* Mg5CdS6 [Cm]: rVV10 (remark: doubtful: it includes the strain energy of another functional's geometry) excess enthalpy over a mechanical mixture of F-43m CdS and F-43m MgS 0.197 meV atom⁻¹